At the PBEsol level, Sn2HgZnS4 (space group Cm) shows a formation energy of -0.41 eV per atom.

At the r2SCAN level, Ga2Al5P7 (space group R3m) shows a formation energy of -0.68 eV per atom.

According to MS-PBEl, Sc₄Ag₂ZnAl (space group R3̄m) (remark: doubtful: it includes the strain energy of another functional's geometry) has a formation energy of -0.39 eV per atom.

At the SevenNet-0+D3(BJ) (machine-learned potential) level, Bi₇PS₁₂ (space group Pm) shows a formation energy of -0.44 eV per atom.

At the PET-MAD-S 1.6 (machine-learned potential) level, SbInF6 (space group R-3) shows a formation energy of -2.57 eV per atom.

At the r2SCAN+D3(BJ) level, C₁₆H₂₈AgN₂O₂ (space group C2/c) shows a formation energy of -0.18 eV per atom.

At the HSE06 level, ordered AuAl₀.₅Ga₀.₅O₂ (space group R3̄m) shows a formation energy of -1.55 eV per atom.

According to mBEEF, MnCo4MgAl2 (space group Pmmm) (remark: doubtful: it includes the strain energy of another functional's geometry) has a formation energy of -0.30 eV per atom.

According to SCAN+rVV10, MgCo₂ (space group Fd3̄m) has a formation energy of -0.02 eV per atom.

At the PET-MAD-S 1.6 (machine-learned potential) level, YIn₂AlAs₄ (space group I4/mmm) shows a formation energy of -0.51 eV per atom.

According to MACE-MPA-0 (machine-learned potential), W2CrMn (space group Fm-3m) has a formation energy of 0.07 eV per atom.

At the r2SCAN level, K2NaZrOF5 (space group I4mm) shows a formation energy of -3.39 eV per atom.

At the PBEsol level, MgY₂GaO (space group P4/mmm) shows a formation energy of -1.39 eV per atom.

At the r2SCAN level, BaBi₂Sc₂S₇ (space group R32) shows a formation energy of -1.29 eV per atom.

According to PBEsol, ordered YSc₀.₅Al₀.₅N₂ (space group C2/m) has a formation energy of -1.64 eV per atom.

According to BLYP, AgCu₃Al₃ (space group I4mm) (remark: doubtful: it includes the strain energy of another functional's geometry) has a formation energy of -0.07 eV per atom.

According to rVV10, ordered Zr₀.₂₅Ti₀.₇₅Te₂ (space group R3̄m) has a formation energy of -0.67 eV per atom.

According to BEEF-vdW, NbNO2F6 (space group C2/m) has a formation energy of -2.16 eV per atom.

At the PET-MAD-S 1.6 (machine-learned potential) level, ordered Hg₀.₂Mg₀.₈S₀.₆Se₀.₄ (space group Imm2) shows a formation energy of -1.30 eV per atom.

According to mBEEF, YLu₂Cu₃ (space group P4/mmm) (remark: doubtful: it includes the strain energy of another functional's geometry) has a formation energy of -0.32 eV per atom.

According to vdW-DF-C09, Au₂InBi (space group P4/mmm) (remark: doubtful: it includes the strain energy of another functional's geometry) has a formation energy of 0.06 eV per atom.

According to MS-PBEl, Ca₂RuTaO₆ (space group C2/m) (remark: doubtful: it includes the strain energy of another functional's geometry) has a formation energy of -2.40 eV per atom.

According to SevenNet-0 (machine-learned potential), Mo₅Cu (space group C2/m) has a formation energy of 0.15 eV per atom.

According to SevenNet-l3i5 (machine-learned potential), MgBe₂Zn₂S₅ (space group R3m) has a formation energy of -0.97 eV per atom.

At the PET-OMat-S (machine-learned potential) level, Ti3IrN (space group Pm-3m) shows a formation energy of -1.12 eV per atom.

According to r2SCAN, ScMn₂Ga₄ (space group I4/mmm) has a formation energy of -0.38 eV per atom.

According to r2SCAN, thortveitite-type magnesium pyroarsenate has a formation energy of -2.09 eV per atom.

According to optPBE-vdW, Ir2Cu5 (space group R-3m) has a formation energy of 0.05 eV per atom.

According to LDA, ordered CuIn₀.₅Ga₀.₅S₂ (space group I4̄2m) (remark: doubtful: it includes the strain energy of another functional's geometry) has a formation energy of -0.62 eV per atom.

According to MACE-MPA-0 (machine-learned potential), Lu₂NiAl₄Si₂ (space group I4/mmm) has a formation energy of -0.58 eV per atom.

At the HSE06 level, Rb₂SnH₅F (space group I4mm) shows a formation energy of -0.51 eV per atom.

At the r2SCAN level, spinel CdCr2S4 (space group Fd-3m) (remark: doubtful: it includes the strain energy of another functional's geometry) shows a formation energy of -0.99 eV per atom.